delafossite copper scandium oxide (#166) by r2SCAN meta-GGA -> isochoric specific heat at 298 K 0.556 J/(g K)
nickel digermanide (#64), at 300 K by r2SCAN meta-GGA -> cubic forces at classical thermal displacements percent of harmonic 21, four phonon percent of heat carrying phonons scattering 7, tunnelling percent of conductivity 9
NaAlH4 (I41/a), electrons by HSE06+SOC -> highest power factor over relaxation time (300 K) 24 ×10¹⁰ W/(m K² s), highest power factor over relaxation time (600 K) 73 ×10¹⁰ W/(m K² s), highest power factor over relaxation time (900 K) 120 ×10¹⁰ W/(m K² s)
TaIrSr2O6 (#12) by HSE06 hybrid DFT -> electronic permittivity 5.03, refractive index 2.24, birefringence 0.014, reflectance below the gap 0.147, electronic polarisability 17.3 Å³ per formula unit